Simulation summary

At the vdW-DF-cx level, the (0001) surface of MoPt3Pd3 [P63/m] (6.7 Å film) shows a density of states within about 0.2 eV of the Fermi level of 0.840 states/eV per atom.
At the r2SCAN+D4 level, bromine replacing selenium (Br_Se) (site 4 of 6) in BiSb3Se6 [#11] (1 in 24) (remark: doubtful: it includes the strain energy of another functional's geometry) shows a substitution energy of 0.00 eV.